Calculated properties

crystal & system & functional & remark & rising-edge energy at 0.25 Mb in the O K-edge absorption spectrum [eV] & center of gravity of the O K-edge absorption from 528 to 548 eV [eV] & position of the 1st of 3 absorption peaks at the O K edge [eV] & O K-edge absorption peak energy (2nd of 3 peaks) [eV] & energy of the 3rd of 3 absorption maxima at the oxygen K edge [eV] \\
\hline
low-density a-InGaZnO$_{4}$ (ρ = 5.53 g/cm³) & O atom (neighbours Ga at 1.88 Å (which has 4 O), Ga at 1.98 Å (4 O), In at 2.04 Å (5 O)), non-defective cell, melt-quench realization 6, spectrum broadened by 1 eV, photon energies calibrated using the experimental ZnO peak & r2SCAN with half a core hole & such values missed their lab check; a learned potential made the glass & 531.80 & 539.01 & 534.6 & 539.5 & 545.2 \\